DFT results

harmonic transition-state theory on optB88-vdW//rev-vdW-DF2 gives *Ir(CH₂CHCHCH) → *Ir + *CH₂CHCHCH on Ir(100) (remark: the same calculation in rev-vdW-DF2 missed its lab check on barriers) a 200 °C forward rate constant, log10(k/s⁻¹) of 5.7, a 300 °C forward rate constant, log10(k/s⁻¹) of 7.0, a 400 °C forward rate constant, log10(k/s⁻¹) of 7.9 and a log10 of the reverse rate coefficient in s⁻¹ per surface site at 300 °C, for unit coverages of the reacting species of 5.2.
DFT-HSE06 predicts that a V_O filled by one H in amorphous Sn-Zn-O, Sn:Zn = 2:1 (remark: a learned potential made the glass; not checked against measurements; the RPA puts such levels lower in energy; some of its traps are shallow in r2SCAN, and may ionise in a larger cell; at some sites another trap is over 1 eV lower) has a σ[ε(+1/-1)], site-to-site of 0.31 eV and a standard deviation over sites of the transition level ε(+1/-1), including any exothermic hop at each charge of 0.35 eV.
ωB97M-V//ωB97X-D3(BJ) predicts that the reaction of In(CH₃)₂(NH₂) with NH₃ to form In(CH₃)(NH₂)₂ and CH₄ in the gas phase has an enthalpy change of the reaction at 298 K of -31.6 kJ/mol, a ΔG_rxn (100 °C, 1 bar) of -28.7 kJ/mol, a ΔG_rxn (200 °C, 1 bar) of -28.4 kJ/mol, a ΔG_rxn (300 °C, 1 bar) of -28.1 kJ/mol and a ΔG_rxn (400 °C, 1 bar) of -28.0 kJ/mol.
r²SCAN+rVV10 gives the reaction SiH(NMe2)3 → SiH(NMe2)2* + NMe2* (dissociative adsorption) on bare α-quartz SiO2(0001), closed by siloxane bridges (1.44 nm² cell) (remark: another bond may react more easily; may be largely strain) a zero-point-energy change from the separated reactants to the product of 0.04 eV.
ωB97M-V//ωB97X-D3(BJ) predicts that the gas-phase protolysis WH2Cp2 + (CH3)2NNH2 → WH(CH3N(CH3)NH)Cp2 + H2 has a κ_Eckart (highest TS, 100 °C) of 1.2, a κ_Eckart (highest TS, 200 °C) of 1.1, a κ_Eckart (highest TS, 300 °C) of 1.1 and a κ_Eckart (highest TS, 400 °C) of 1.
rev-vdW-DF2 on r²SCAN+rVV10 geometries predicts that one H₂S molecule on free-standing monolayer h-BN with a pyrene-shaped 16-atom pore (four fused rings) whose 10 edge atoms are each terminated by one H (the defect, once relaxed, is different on its two sides, one of which is termed upper) (remark: r2SCAN+rVV10 missed its lab check on the few such cases measured) has a ΔE_ads for physisorption on the top side, negative when bound of -0.300 eV.
PBE0-D3(BJ)/SMD//B3LYP-D4 gives the aqueous cleavage of the Ga-O bond of Ga(OH)2(H2O)-OSn(OH)3 (a cluster model of an oxide of In, Ga, Zn or Sn, such as IGZO or ITO) by acid hydrolysis with H3O⁺ (3 more waters included explicitly, 1 mol dm⁻³ etchant, proceeds by hydrolysis) (remark: this method missed its lab check; a structure keeps a stray imaginary mode; includes the metal's uptake of water; the metal may hold too few waters; forms with a further bridge, which can be much lower, were left out) a ΔGRC relative to isolated reactants (T = 25 °C) of -62.4 kJ/mol.
DFT-r2SCAN gives Li migration by the vacancy mechanism in Al (space group Fm-3m) (on Al's site, paired with a vacancy of Al) (remark: not checked against measurements) a barrier to long-range 3D migration of 0.80 eV, an E_saddle,max (solute hops) − E_min (solute–vacancy pair) of 0.55 eV and a solute–vacancy binding energy (positive = attractive) of 0.00 eV.
r²SCAN+rVV10//rev-vdW-DF2 gives the reaction Cu(hfac)(cod)(g) + 21/4 N2O(g) → Cu(s) + cod(g) + 5/4 CF4(g) + 7/2 CO2(g) + 1/4 CO(g) + 21/4 N2(g) + HF(g) (cod: 1,5-cyclooctadiene, hfac: hexafluoroacetylacetonate) (remark: this method missed its lab check, putting depositions too far uphill) a reaction energy from total electronic energies of -13.67 eV, a Gibbs free energy of reaction at 200 °C and 1 bar partial pressure of each gas of -18.36 eV, a Gibbs free energy of reaction at 300 °C and 1 bar partial pressure of each gas of -19.25 eV and a Gibbs free energy of reaction at 400 °C and 1 bar partial pressure of each gas of -20.14 eV.
ωB97M-V/SMD//B3LYP-D4 predicts that the splitting of the Si–O linkage of Si(OH)₃-OSi(NH₂)₃ (a molecular model of silicon oxynitride) by HF acting with the H₃O⁺ cation in aqueous media (associative reaction path, 1 M etchant as a preformed complex, 3 added explicit waters) (remark: this method missed its lab check; the change with temperature is unreliable) has a ΔG‡ at 80 °C (maximum rise in G from the reactants or any prior minimum) of 29.7 kJ/mol and a log10 of the pseudo-first-order Eyring rate constant per bond in s⁻¹ at 80 °C and 1 mol/L preassociated etchant of 8.5.
rev-vdW-DF2//r²SCAN+rVV10 predicts that the reaction N(surface) + 3/2 F2(g) → 3 F(surface) + 1/2 N2(g) on initially bare ZrN(100), after replacing 4.8 N per nm² by 3 F each (0.84 nm² cell) (remark: not checked against measurements; a rebuilt layer, which a real surface needn't reach) has a coverage-averaged reaction energy, 0 → this coverage of -11.05 eV.
DFT-r2SCAN predicts that Sb_Si in hexagonal Pd₂Si (space group P6̄2m) (most stable of the symmetry-inequivalent sites, chemical-potential limits from the pure elements or the onset of spontaneous vacancies, other compounds neglected) (remark: not checked against measurements) has a heat of solution of bulk antimony at the Pd-rich limit of -1.32 eV and a heat of solution of bulk antimony at the Si-rich limit of 0.75 eV.